Q: What does r2SCAN give for an O atom (bonded to 2 In and 1 Ga; 3.81 Å from the defect) at an O vacancy holding two H (charge 0; as two H on metals; the missing O was bonded to 2 In, 1 Ga and 1 Zn; nearest metals Ga at 1.7 Å, Zn at 2.0 Å, In at 2.2 Å, In at 2.6 Å and Zn at 3.3 Å) in amorphous InGaZnO4 cooled from the melt at 3 K/ps (remark: not checked against measurements; a learned potential made the glass; with the core hole its sign may differ)?
A: The initial-state oxygen 1s core-electron binding energy minus its mean value in the film without defects is -0.02 eV and the initial-state chemical shift of the O 1s XPS binding energy from the same atom's defect-free value is 0.14 eV.

Task: estimate the r2SCAN+rVV10 result for one Cl2 molecule in a-SiO2 with a low mass density (saddle point at a single cell's diffusion bottleneck, in an Si10O10 ring, centered 2.81 Å from the closest atom of the guest-free glass, closest contact d(Cl–O) = 2.98 Å) (remark: the glass is a bond-switching model).
Answer: total Bader charge of the molecule 0.02 e, molecular bond length 1.978 Å, Δr_max of the host atoms 0.20 Å and E_strain (glass) 0.06 eV